DFT results

At the r2SCAN+rVV10 level, a single S adatom on the Mg(0001) surface shows a distance to the nearest Mg atom (at the easiest hop's saddle) of 2.38 Å, a height above the clean surface's outermost atom (at the easiest hop's saddle) of 1.42 Å and a magnitude of its Hirshfeld spin moment (at the easiest hop's saddle) of 0.00 μB.